Calculated properties

NiS3SnTi (P21/m, no. 11); r2SCAN with spin–orbit coupling; spin splitting ΔE_VB: 0.00 meV; valence-band spin-splitting strength α_v: 0.00 eV Å; CB spin splitting: 0.00 meV; conduction-band spin-splitting coefficient α: 0.00 eV Å
As3Ca2GePd4 (P-4m2, no. 115); DFT (r2SCAN); interband part of Im ε(ω) at a photon energy of 0.5 eV: 59; interband part of Im ε(ω) at a photon energy of 0.75 eV: 43; interband part of Im ε(ω) at a photon energy of 1 eV: 32; interband part of Im ε(ω) at a photon energy of 1.25 eV: 25; interband part of Im ε(ω) at a photon energy of 1.5 eV: 19; interband part of Im ε(ω) at a photon energy of 2 eV: 8.8
Ba2Pd12Bi7 (P-3); DFT (r2SCAN); mean atomic volume: 22 Å^3/atom
Pd8GaBi2 (C2/m); DFT (r2SCAN); worst-axis ρ_0λ: 18.6 ×10⁻¹⁶ Ω m²
double perovskite NdO6SbSr2; DFT (r2SCAN); average Bader volume of Sr: 16.9 Å³; average Bader volume of Nd: 16.1 Å³; average Bader volume of Sb: 8.9 Å³; average Bader volume of O: 14.8 Å³
CaGa8 (I4/mmm); DFT (r2SCAN); color coordinate L*: 93; CIELAB a*: 0.00; b* (CIELAB color): -1; chroma C*: 1
AuClCs2Hg (P4/nmm, no. 129); r2SCAN+rVV10; m_h* (ab plane): 0.13 m₀
FeMn3O16P4 (Pm, no. 6); r2SCAN+U; effective density of states in the valence band at 300 K: 1.7e+20 per cm³; valence-band separation E_v1 − E_v2 within the VBM spin channel: 0.13 eV; energy offset to the valence-band maximum of the other spin channel: 0.03 eV
Ba2Pt3Sn5 (Ibam, no. 72); DFT (r2SCAN); first-neighbor distance r(Pt–Sn): 2.70 Å; first-neighbor distance r(Ba–Sn): 3.40 Å
Ca3Ni7Ga2 (R-3m); DFT (r2SCAN); average Bader charge of Ca: 1.30 e; average Bader charge of Ni: -0.57 e; average Bader charge of Ga: 0.05 e
Fe2Ti3V (P4/mmm, no. 123); DFT (r2SCAN); shear modulus: 87.8 GPa; Young's modulus (Y): 223 GPa; Poisson's ratio: 0.27; volumetric mass density: 6.18 g/cm^3; bulk modulus of elasticity: 162 GPa; A^U: 0.14
CoMgO24P6Sn2V3 (P1, no. 1); r2SCAN+U; site-projected magnetic moment of Co: 2.60 μB
C30H22N2S6 (P-1, no. 2); r2SCAN+rVV10; first-neighbor distance r(C–H): 1.08 Å; first-neighbor distance r(C–N): 1.36 Å; closest C–C contact distance: 1.37 Å; first-neighbor distance r(C–S): 1.65 Å
Br6Na2Zr (R-3, no. 148); r2SCAN+rVV10; CBM effective mass: 4.60 m₀
Ca3RhSr (Pm, no. 6); DFT (r2SCAN); stiffness coefficient c44: 14.0 GPa; stiffness coefficient c55: 12.2 GPa; stiffness coefficient c66: 10.5 GPa; stiffness coefficient c15: 1.6 GPa; stiffness coefficient c25: 0.2 GPa; stiffness coefficient c35: 1.0 GPa
Ca2Ga2Sn (Cmmm, no. 65); DFT (r2SCAN); V_zz at the Ca nucleus: -0.78 ×10²¹ V/m²; quadrupole asymmetry parameter for calcium: 0.04; Ca NQCC (absolute value): 0.769 MHz; highest nuclear quadrupole resonance frequency of calcium: 0.165 MHz; V_zz at the Ga nucleus: 5.32 ×10²¹ V/m²; quadrupole asymmetry parameter for gallium: 0.88
GaInS3TeZn (P1, no. 1); r2SCAN+rVV10; energy above the convex hull: 49 meV per atom; E_coh: 3.46 eV atom⁻¹; volumetric mass density: 4.54 g/cm^3; formation energy with SOC: -0.727 eV atom⁻¹
Br6KOs (C2/c, no. 15); r2SCAN+rVV10; largest spin magnetic moment in an atom-centered sphere: 1.68 μB; energy change from the most favourable altermagnetic order to the most favourable competing order: -17 meV per magnetic atom
L12 Ag3Au (Pm-3m); DFT (r2SCAN); interband part of Im ε(ω) at a photon energy of 0.5 eV: 28; interband part of Im ε(ω) at a photon energy of 0.75 eV: 34; interband part of Im ε(ω) at a photon energy of 1 eV: 8.5; interband part of Im ε(ω) at a photon energy of 1.25 eV: 3.5; interband part of Im ε(ω) at a photon energy of 1.5 eV: 1.9; interband part of Im ε(ω) at a photon energy of 2 eV: 0.75
B2CrNb (Amm2, no. 38); DFT (r2SCAN); formation enthalpy: -0.5 eV atom⁻¹
Cr2InTe8V2 (Imm2, no. 44); r2SCAN+rVV10; Cr NQCC (absolute value): 4.33 MHz; highest nuclear quadrupole resonance frequency of chromium: 2.22 MHz; V_zz at the V nucleus: 1.50 ×10²¹ V/m²; quadrupole asymmetry parameter for vanadium: 0.21; V NQCC (absolute value): 1.88 MHz; highest nuclear quadrupole resonance frequency of vanadium: 0.402 MHz
MgO6VY2 (C2/m, no. 12); r2SCAN+U; energy above the convex hull: 58 meV per atom; volumetric mass density: 5.19 g/cm^3
Ag4Y3Zn4 (Immm, no. 71); DFT (r2SCAN); ħω_p (intraband, unscreened): 4.83 eV; lowest of the three principal unscreened plasma energies: 4.38 eV; lowest-energy plasmon: 11.63 eV; plasmonic FOM (−Re ε/Im ε) at 633 nm: 1.1; solar absorptance α_s (opaque): 29 %; T_lum (film thickness 10 nm): 42 %
Rb2NaSrCl5 (Cmc21); r2SCAN+rVV10; first-neighbor distance r(Na–Cl): 2.60 Å; first-neighbor distance r(Sr–Cl): 2.86 Å; first-neighbor distance r(Rb–Cl): 3.19 Å